First-principles data

| compound | symmetry | functional | G (polycrystalline average) [GPa] | aggregate Young's modulus [GPa] | effective isotropic Poisson ratio | C11 [GPa] | C12 [GPa] | C13 [GPa] |
|---|---|---|---|---|---|---|---|---|
| α-BeH2 | Ibam | B3LYP | 22.7 | 50.4 | 0.110 | 37.5 | -1.3 | 1.1 |